Calculations on gaseous BFBr2 (name: dibromofluoroborane) with r2SCAN-D4//ωB97X-D3(BJ) yield an adiabatic IE of 10.48 eV. Calculations on gaseous (CH3)2NCH2C(O)CH3 with ωB97M-V//ωB97X-D3(BJ) (remark: not checked against measurements) yield an adiabatic IE of 7.63 eV. With r2SCAN-D4//ωB97X-D3(BJ), we obtain for gaseous WI5 (name: tungsten pentaiodide) (remark: not checked against measurements; a ground state's spin is unsure; the ion may have a lower form) an adiabatic IE of 7.64 eV. Calculations on gaseous C2F5CH2OH (name: 2,2,3,3,3-pentafluoro-1-propanol) with r2SCAN-D4//ωB97X-D3(BJ) yield an adiabatic IE of 10.43 eV. Calculations on gaseous ZnMe(iPr) (name: isopropyl(methyl)zinc) with ωB97M-V//ωB97X-D3(BJ) (remark: not checked against measurements) yield an adiabatic IE of 8.04 eV. Calculations on gaseous GaBr2(thf) (name: dibromo(tetrahydrofuran)gallium) with ωB97M-V//ωB97X-D3(BJ) (remark: not checked against measurements) yield an adiabatic IE of 6.21 eV. With PBE0-D3(BJ)//ωB97X-D3(BJ), we obtain for gaseous AsHEt (name: ethylhydridoarsenic) an adiabatic IE of 7.89 eV. Calculations on gaseous SnF4(OH2) (name: aquatetrafluorotin) with r2SCAN-D4//ωB97X-D3(BJ) (remark: not checked against measurements; DFT may falsely share the charge between the ion's pieces) yield a first adiabatic ionization energy (cation fragmented but still loosely held together) of 11.84 eV.